{"formula": "(111) face of TiN with a complete fluorine adlayer in the bulk-continuation nitrogen sites", "case": "tetrakis(ethylmethylamido)hafnium adsorbed, simulation cell cross-section 0.93 nm²", "xc": "RPBE//r2SCAN+rVV10", "remark": "not checked against measurements; crowded by its periodic images", "E_ads of the molecule (negative = bound) [eV]": 0.62}